Calculated properties

r2SCAN+rVV10//rev-vdW-DF2 run on reaction 3 Mo(PF3)6(g) + SiCl4(g) + 2 H2(g) → Mo3Si(s) + 18 PF3(g) + 4 HCl(g) (remark: this method missed its lab check, putting depositions too far uphill) finished: reaction free energy with each gas at 1 bar (200 °C) = 0.75 eV, reaction free energy with each gas at 1 bar (300 °C) = -1.93 eV
r2SCAN+rVV10//rev-vdW-DF2 run on reaction 1/2 [RhCl(CO)2]2(g) + 1/2 HCOOH(g) → Rh(s) + 1/2 CO2(g) + 2 CO(g) + HCl(g) (remark: this method missed its lab check, putting depositions too far uphill) finished: reaction free energy with each gas at 1 bar (200 °C) = 0.03 eV, reaction free energy with each gas at 1 bar (300 °C) = -0.31 eV, reaction free energy with each gas at 1 bar (400 °C) = -0.64 eV